DFT results

1. AlCl3 adsorbed on bare MgO(100), coverage 0.71 per nm², intact: r²SCAN+rVV10 d$_{min}$(Cl_ads-Mg_surf) 2.67 Å, d$_{min}$(Al_ads-O_surf) 1.78 Å, maximum change in Al–Cl bond length upon adsorption 0.087 Å